Calculated properties

Compound, Space group, System, Theory, Remark, Result
Te2Se, -, "sheet, two layers, turned 180°, Te over Te", mTASK, doubtful, E_vac − E_CBM 4.94 eV
Ce₂AgAuGe₂, "P3m1, trigonal", "m/n superlattice, m = 1, n = 1", PBEsol, -, formation enthalpy -0.61 eV per atom
Al₂SeSBrCl, "Pm, monoclinic", "m/n superlattice, m = 2, n = 2", CAM-B3LYP, "doubtful: the k-mesh, or the interpolation on it, may be too coarse", median energy of optical transitions 12.08 eV
LaNi₂In, "Pmma, orthorhombic", -, PET-OMat-S (machine-learned potential), -, mean atomic volume 19.5 A^3/atom